Simulation summary

CsHgInF₆ (P312, #149); HSE06; formation energy from the elements -2.36 eV/atom